DFT results

LDA on r2SCAN+rVV10 geometries run on a free-standing (111) film of 6 cation layers cut from cubic (fluorite, Fm-3m) CeO2, 1×2 cell, bare, doped with 1 Zr for Ce per 102 Å² cell, dopants in the outermost cation layer (remark: the same calculation in r2SCAN+rVV10 missed its lab check) finished: segregation energy from the film's middle (negative if favorable) = 0.189 eV per Zr